When rhombohedral MgI2 (magnesium iodide) in R-3m, rhombohedral is calculated with r²SCAN+D4+SOC, the computed direct gap Eg,dir is 4.010 eV.

We ran DD-r²SCANH on Cs2K2Mg4SbAs3 in I4mm (+1.5% biaxial strain in the (001) plane) and found that its computed direct gap Eg,dir is 2.187 eV.

We ran PBEsol+D3(BJ) on monoclinic ordered Mg0.75Zn0.25O in C2/m, monoclinic ((010) in-plane biaxial strain of +1.6%, no out-of-plane cell relaxation) and found that its computed direct gap Eg,dir is 3.393 eV.

We ran HSEsol+SOC on chalcopyrite AuInS2 (in the unit cell of AgInS2) (remark: doubtful: the gap is so narrow that the bands may be crossed or inverted) and found that its computed direct gap Eg,dir is 0.116 eV.

When rhombohedral MgCN2 (magnesium cyanamide) in R-3m, rhombohedral (under uniaxial strain of -2% in the [11-20] direction) is calculated with HSE06, the computed direct gap Eg,dir is 5.961 eV.

We ran HSE06 on rhombohedral Y2LuAlO6 in R-3, rhombohedral and found that its computed direct gap Eg,dir is 5.859 eV.

We ran HSE06 on cubic Li3N (lithium nitride) in Pm-3m, cubic and found that its computed direct gap Eg,dir is 2.639 eV.

We ran HSE06 on rhombohedral Mg2HgZn2Se5 in R3m, rhombohedral (in the unit cell of Mg2HgZn2S5) and found that its computed direct gap Eg,dir is 1.949 eV.

When orthorhombic SeO2 (selenium dioxide) in Pmc2_1, orthorhombic is calculated with DD-r²SCANH, the computed direct gap Eg,dir is 6.708 eV.

We ran PBE0+SOC on rhombohedral Ga7Sb5As2 in R3m, rhombohedral and found that its computed direct gap Eg,dir is 0.525 eV.

When trigonal CsKSbH in P3m1, trigonal is calculated with HSE06, the computed direct gap Eg,dir is 1.774 eV.

When tetragonal ScTaO4 (scandium tantalate) in I-4m2, tetragonal (under uniaxial strain of -0.75% in the [001] direction) is calculated with HSE06, the computed direct gap Eg,dir is 3.971 eV.